compound	symmetry	system	theory	remark	theoretical maximum gap around the Fermi energy [eV]	theoretical HOMO-LUMO energy gap ΔE_HL [eV]
CdHgZn2Se4	No. 1	neutral Se vacancy defect (Vac_{Se}) (next to 1 Hg and 3 Zn), 32-atom cell	rMS-RPBEl	-	1.002	1.002
GaAl2PSb2	No. 8	neutral interstitial Sb (Sb_{i}), 30-atom cell	HSE06 hybrid DFT	doubtful	0.486	0.000